{"compound": "H/Ru(0001) with 11.9 H atoms nm⁻² adsorbed on the originally clean surface", "system": "reaction H(g) → H(surface), 0.76 nm² cell", "method": "r2SCAN+rVV10", "remark": "this method missed its lab check", "mean ΔE_rxn from zero up to this coverage [eV]": -3.01}
{"compound": "gas-phase dissociative electron attachment e⁻ + RuCp(allyl)(CO) → RuCp(CO)⁻ + allyl", "method": "ωB97M-V//ωB97X-D3(BJ)", "remark": "not checked against measurements", "thermodynamic energy threshold E_thr at 0 K [eV]": 2.47}
{"compound": "amorphous InGaZnO4 (cooled at 3 K/ps)", "system": "12 non-hydroxyl O atoms (those within 4 Å of the defect) at interstitial H (charge +1; as a hydroxyl; nearest metals In at 2.6 Å, Zn at 2.6 Å, In at 2.6 Å, Ga at 2.7 Å and Zn at 2.9 Å)", "method": "r2SCAN meta-GGA", "remark": "not checked against measurements; a learned potential made the glass; includes a lasting rearrangement of the glass; without the cell's charged background, about 0.2 eV higher per unit of positive charge", "site-averaged initial-state O 1s CLBE shift relative to the same sites without the defect [eV]": -0.06}
{"compound": "gas-phase dissociative electron attachment e⁻ + NbO(OMe)3 → Nb(OMe)3⁻ + O", "method": "r2SCAN-D4//ωB97X-D3(BJ)", "remark": "not checked against measurements", "thermodynamic energy threshold E_thr at 0 K [eV]": 7.81}
{"compound": "2H-AlN", "system": "mercury substituting for aluminum, net spin 2 μB at charge +1 and 1 μB at charge 0", "method": "HSE06 hybrid DFT", "charge-state transition level (+/0) referenced to the VBM [eV]": 0.58, "charge-state transition level (+/0) under the CBM [eV]": 5.02}
{"compound": "gaseous Ir(acac)(chd)⁻", "system": "doublet, anion of: (acetylacetonato)(1,3-cyclohexadiene)iridium", "method": "ωB97X-D3(BJ)", "q_Hirshfeld(Ir) [e]": 0.25, "net Hirshfeld charge on the acetylacetonato ligand [e]": -0.90, "Hirshfeld charge on the 1,3-cyclohexadiene ligand [e]": -0.35, "Hirshfeld spin population on the Ir atom": 0.01, "Hirshfeld spin population on the acetylacetonato ligand": 0.97, "Hirshfeld spin population on the 1,3-cyclohexadiene ligand": 0.01}
{"compound": "reaction MoH2Cp2(g) + 5 N2H4(g) → Mo(s) + 10 HCN(g) + 11 H2(g)", "method": "ωB97M(2) with measured sublimation enthalpies", "remark": "the same calculation in ωB97M-V missed its lab check", "reaction enthalpy at 298 K [eV]": 6.55}
{"compound": "Al₂O₃ (amorphous) on In₂O₃(001) (bixbyite)", "system": "O atom (bonded to 4 In at 2.15 to 2.22 Å; 4.2 Å from the defect's centre; 2.7 Å into the bixbyite In2O3 from the interface) at an O vacancy with added 2 F (charge 0; 0.8 Å into the amorphous Al2O3 from the interface) in a stack", "method": "PBEsol ΔSCF on HSE06 geometries", "remark": "atoms' shifts narrowly missed their lab check; one small model of the interface; includes a wider rearrangement of the stack", "core-level O 1s binding-energy shift (relative to the mean line inside the bixbyite In2O3 without the defect) [eV]": 0.25, "initial-state part of the O 1s shift (relative to the mean line inside the bixbyite In2O3 without the defect) [eV]": 0.20, "final-state (screening) part of the O 1s shift (relative to the mean line inside the bixbyite In2O3 without the defect) [eV]": 0.05}
{"compound": "non-crystalline La₂Si₂O₇", "system": "reaction Si-O + H2O → Si-OH + H-O of one molecule with one Si-O bond, at one 1.6 Å bond picked as typical, with the attacked Si bonded to 4 O, and the leaving O to 1 Si and 2 La at angles of 124° and 134° to the bond", "method": "PBE0-D3(BJ) on r2SCAN+rVV10 geometries", "remark": "barely checked against measurements; a learned potential made the glass; other bonds change too; probably about 0.2 eV too low, to judge by coupled cluster on molecules; the search is unsure in glasses with a metal; the highest of 3 saddles; includes the molecule's move from another atom, where it may react more easily; a higher saddle may lie on the way", "activation barrier ΔE‡ referenced to the molecule's most stable precursor state at the bond [eV]": 1.70}
{"compound": "the reaction CHC(C)O* → CCO* + CH* on Ir(211)", "method": "optB88-vdW//rev-vdW-DF2", "remark": "not checked against measurements", "reaction energy with each species adsorbed separately [eV]": 0.04}
{"compound": "amorphous indium-zinc oxide (1:2 In:Zn)", "system": "In atom (bonded to 5 O; 3.91 Å from the defect) (the higher in coupling of 2 such) at an O vacancy (charge 0; the missing O was bonded to 2 In and 3 Zn; nearest metals Zn at 2.0 Å, In at 2.0 Å, Zn at 2.1 Å, In at 2.2 Å and Zn at 2.5 Å)", "method": "r2SCAN meta-GGA", "remark": "such values missed their lab check, which had only other elements; a learned potential made the glass; it may ionize in a larger cell", "¹¹⁵In quadrupole coupling C_Q (eQV_zz/h) [MHz]": 174, "electric-field-gradient (EFG) asymmetry η": 0.27}
{"compound": "alpha-Al₂O₃", "space_group": "R-3c, #167", "system": "copper interstitial, charge +2, spin 1/2, about Ci symmetry, nucleus: Al with 6 O at 1.81 to 2.07 Å, 2.83 Å from the atom with the most spin, mean of 2 alike", "method": "DD-PBE0 on HSE06 geometries", "²⁷Al quadrupolar coupling constant [MHz]": -2.53, "net spin within the atom's Voronoi cell [electrons]": -0.001}
{"compound": "amorphous indium-zinc oxide (5:1 In:Zn)", "system": "O atom (bonded to 3 In at 2.06 to 2.18 Å) (the higher in coupling of 2 such), defect-free, quenched sample 2", "method": "r2SCAN meta-GGA", "remark": "such values missed their lab check; a learned potential made the glass", "¹⁷O quadrupolar coupling constant C_Q [MHz]": 4.94, "electric-field-gradient (EFG) asymmetry η": 0.28}
{"compound": "substitutional Sc on the W site in freestanding 2H-WS₂ monolayer", "method": "rev-vdW-DF2", "remark": "not checked against measurements", "defect formation energy in the neutral charge state, with chemical potentials set by hcp Sc and bcc W [eV]": 0.19}
{"compound": "diamond cubic Si", "space_group": "Fd-3m", "system": "interstitial Mn, net spin 4 μB at charge +1 and 3 μB at charge 0", "method": "HSE06 hybrid DFT", "charge-state transition level (+/0) referenced to the VBM [eV]": 0.97, "charge-state transition level (+/0) under the CBM [eV]": 0.17, "observed": "Si (Fd-3m): defect level above the valence band 0.75 eV (for Mn, donor (0/+), interstitial), defect level below the conduction band 0.43 eV (for Mn, donor, interstitial)"}
{"compound": "reaction Rh(C2H4)2Cp(g) + 2 AlH(CH3)2(g) → RhAl(s) + AlCp(g) + 1/3 CH2CHCCH(g) + 2 C2H4(g) + H2(g) + 8/3 CH4(g)", "method": "CCSD(T) with measured sublimation enthalpies and rev-vdW-DF2's formation energy of the solid", "reaction enthalpy at 298 K [eV]": -2.37}